Simulation summary

Q: What does HSE06 (partly with r2SCAN force constants) + T-matrix and Boltzmann transport give for iron in an interstitial position in SeZn (q = +1, S = 3/2, without phonon–carrier scattering, n_def = 1×10²⁰ cm⁻³) (remark: the same calculation in r2SCAN missed its lab check on dopants that give free carriers; the defect's scattering is probably a little low; leaves out scattering by the defect's spin or reorientation)?
A: The mean phonon-defect scattering rate from the force-constant change alone (0.5 THz) is 0.040 ns⁻¹, the mean phonon-defect scattering rate from the force-constant change alone (1 THz) is 1.0 ns⁻¹, the mean phonon-defect scattering rate from the force-constant change alone (1.5 THz) is 12 ns⁻¹, the mean phonon-defect scattering rate from the force-constant change alone (2 THz) is 35 ns⁻¹ and the mean phonon-defect scattering rate from the force-constant change alone (3 THz) is 35 ns⁻¹.

Task: estimate the PBEsol (partly with r2SCAN force constants) + T-matrix and Boltzmann transport result for a selenium-on-oxygen substitution in β-Ga2O3 (C2/m) (three-coordinated O site next to two octahedral Ga, defect charge +2, Se relaxed away from the ideal site, carrier scattering omitted, defect concentration 1×10²⁰ cm⁻³) (remark: the same calculation in r2SCAN missed its lab check on dopants that give free carriers; the defect's scattering is probably a little low; the longest shear waves are probably too slow).
Answer: mean phonon-defect scattering rate from the force-constant change alone (1 THz) 2.6 ns⁻¹

Q: What does PBEsol (partly with r2SCAN force constants) + T-matrix and Boltzmann transport give for boron in an interstitial position in GaInO4Zn (R3m) (ordered model, q = +3, n_def = 1×10²⁰ cm⁻³, without phonon-carrier scattering) (remark: the same calculation in r2SCAN missed its lab check on dopants that give free carriers; the defect's scattering is probably a little low; the real, disordered material conducts heat much less well)?
A: The mean phonon-defect scattering rate from the force-constant change alone (0.5 THz) is 0.33 ns⁻¹, the mean phonon-defect scattering rate from the force-constant change alone (1 THz) is 8.4 ns⁻¹, the mean phonon-defect scattering rate from the force-constant change alone (1.5 THz) is 97 ns⁻¹, the mean phonon-defect scattering rate from the force-constant change alone (2 THz) is 200 ns⁻¹, the mean phonon-defect scattering rate from the force-constant change alone (3 THz) is 120 ns⁻¹ and the mean phonon-defect scattering rate from the force-constant change alone (4 THz) is 120 ns⁻¹.